At the PBEsol level, neutral v_Al in Mg4AlSn (space group P4/mmm) (vs. pure elements, 24 atoms/cell) shows a formation energy of 0.61 eV.
According to PET-OMAD-S (machine-learned potential), neutral N_i in Hf2AgZn2 (space group P4/mbm) (vs. pure elements, 30 atoms/cell) has a formation energy of -2.21 eV.